Computed values

| formula | space group | system | functional | remark | result | experiment |
|---|---|---|---|---|---|---|
| Fe3Al2Si4 | Cmcm | element: Fe | DFT (r2SCAN) | - | ⁵⁷Fe ΔδIS (max − min over sites) 0.01 mm/s; QS of ⁵⁷Fe 0.94 mm/s | - |
| sulvanite Cu3NbS4 | - | (311) surface | r2SCAN+rVV10 | may be polar | surface formation energy 0.8 J/m² | - |
| BaMg2(PO4)2 | R-3, no. 148 | - | derived from AFQMC on cohesion (with the RPA's size correction) | - | correlation part of the cohesive energy 1.90 eV/atom | - |
| Zn4MnTe4Se | I-4, no. 82 | - | hybrid DFT (HSE06) | - | calculated energy gap 2.0 eV | - |
| Sr2SiS4 | P21/m, no. 11 | - | the RPA on the bulk modulus (on r2SCAN's orbitals) | - | B0 (RPA) 41.4 GPa | - |
| Na2HfSi2O7 | P-1 | (001) surface | DFT (r2SCAN) | - | surface formation energy 1.0 J/m² | - |
| Sr2Nb2O7 | Cmcm, no. 63 | - | DFT (r2SCAN) | - | magnetic moment 0.0 μB per atom | - |
| rock-salt NiO | - | u: 11.0, double counting: following, bands: r2scan, kelvin: 600 | r2SCAN+DMFT at 600 K with U = 11 eV | - | minimum of the magnetic-ion character at the VBM and at the CBM (DMFT, 0 if gapless or if the gap is set by a wide band) 0.00 % | - |
| Ti2TaSi2 | P4/mbm | (201) surface | DFT (r2SCAN) | - | work function φ 4.5 eV | - |
| ZnBeSi2N4 | Pc, no. 7 | - | r2SCAN, harmonic | - | min. optical phonon freq. at Γ (DFT-r2SCAN, neg. if imag.) 166 1/cm; r2SCAN maximum zone-center phonon frequency without the nonanalytic correction 953 1/cm; min. cell-doubling phonon freq. (r2SCAN, imaginary as negative) 137 1/cm; wavenumber of the largest imaginary mode at the r²SCAN level (written as negative, 0 if absent) 0 1/cm; highest phonon frequency calculated with r2SCAN 1057 1/cm; r²SCAN mean phonon frequency 559 1/cm | - |
| CaNi3 | R-3m, no. 166 | - | DFT (r2SCAN) | - | shear modulus μ 54 GPa; modulus of elasticity 140 GPa | - |
| Ca2FeAlO5 | Ima2 | wavelength: 589 | HSE06 with independent particles | - | linear absorption coefficient at a wavelength of 589 nm from HSE06 hybrid-functional bands 0 per μm; HSE06 high-frequency dielectric constant in the independent-particle approximation 3.46; Vd (HSE06 bands) 26.1 | - |
| cubic antiperovskite Sr3PN | - | (110) surface | DFT (r2SCAN) | - | VBM depth below vacuum 1.7 eV | - |
| tetragonal HfO2 | - | - | hybrid DFT (HSE06) | - | calculated energy gap 6.4 eV | HfO2 (monoclinic, P21/c): band gap = 5.7 eV |
| KBa4B3N6 | Im-3m, no. 229 | - | DFT (r2SCAN) | - | calculated energy gap 2.5 eV | - |
| Rb2Mn3S4 | Ibam, no. 72 | - | hybrid DFT (HSE06) | - | calculated direct gap Eg^dir 3.61 eV | - |